YWN3 (C2/c), interstitial Y by DFT-HSE06 (remark: further charges may be stable) → (+3/+2) level relative to the valence band maximum 2.30 eV, (+3/+2) level's depth below the conduction band minimum 1.08 eV, (+2/+1) level relative to the valence band maximum 2.39 eV, (+2/+1) level's depth below the conduction band minimum 0.99 eV
chalcopyrite magnesium silicon phosphide, C(P) by DFT-HSE06 (remark: further charges may be stable) → (0/-1) level relative to the valence band maximum 0.33 eV, (0/-1) level's depth below the conduction band minimum 1.67 eV